compound & theory & remark & result \\
\hline
48.1Al$_2$O$_3$·37Y$_2$O$_3$·14.8SiO$_2$ glass & r²SCAN+rVV10 & a learned potential made the glass & density (d) 3.884 g/cm³; Young's modulus 113 GPa; cation coordination number (mean) 5.15; average bond distance 2.041 angstrom; energy of formation -3.47 eV atom⁻¹ \\
32.4La$_2$O$_3$·41.4TiO$_2$·20.7HfO$_2$·5.5Lu$_2$O$_3$ glass & r²SCAN+rVV10 & a learned potential made the glass & density (d) 6.341 g/cm³; Young's modulus 106 GPa; cation coordination number (mean) 6.54; average bond distance 2.287 angstrom; energy of formation -3.66 eV atom⁻¹ \\
25Ga$_2$O$_3$·33.3SnO$_2$·13.9In$_2$O$_3$·27.8ZnO glass & r²SCAN with HSE06's shift & a learned potential made the glass & refractive index at 633 nm 2.015 \\
Sb$_{44}$Te$_{17}$Se$_{39}$ glass & r²SCAN+rVV10 & a learned potential made the glass & density (d) 5.506 g/cm³; Young's modulus 21.2 GPa; mean number of nearest neighbours 2.66; average bond distance 2.748 angstrom; energy of formation -0.115 eV atom⁻¹ \\
55.1La$_2$O$_3$·30.5SiO$_2$·14.4Nb$_2$O$_5$ glass & r²SCAN with HSE06's shift & a learned potential made the glass & calculated Tauc bandgap E$_g$ 4.84 eV; refractive index at 633 nm 1.999 \\
75Ta$_2$O$_5$·25La$_2$O$_3$ glass & r²SCAN+rVV10 & a learned potential made the glass & density (d) 7.588 g/cm³; Young's modulus 92.1 GPa; cation coordination number (mean) 6.28; average bond distance 2.138 angstrom; energy of formation -3.24 eV atom⁻¹ \\
69.1In$_2$O$_3$·12.7Ga$_2$O$_3$·18.2ZnO glass & DFT (r2SCAN) & a learned potential made the glass & DC dielectric constant 15.3 \\
As$_{24}$Te$_{55}$Se$_{21}$ glass & r²SCAN+rVV10 & a learned potential made the glass & density (d) 5.234 g/cm³; Young's modulus 17.4 GPa; mean number of nearest neighbours 2.34; average bond distance 2.640 angstrom; energy of formation 0.0759 eV atom⁻¹ \\
63.6SnO$_2$·11In$_2$O$_3$·20.8GeO$_2$·4.6Al$_2$O$_3$ glass & DFT (r2SCAN) & a learned potential made the glass & DC dielectric constant 12.6 \\
Si$_{18}$Se$_{82}$ glass & r²SCAN+D3 & a learned potential made the glass & ΔE$_f$ -0.177 eV atom⁻¹ \\
14.9Bi$_2$O$_3$·10.3GeO$_2$·74.7TeO$_2$ glass & r²SCAN with HSE06's shift & a learned potential made the glass & calculated Tauc bandgap E$_g$ 3.71 eV; refractive index at 633 nm 2.217 \\
Si$_{44}$N$_{17}$H$_{39}$ glass (1.821 g/cc) & r²SCAN+rVV10 & a learned potential made the glass & Young's modulus 52.7 GPa; average bond distance 2.063 angstrom; energy of formation -0.205 eV atom⁻¹; P -0.62 GPa \\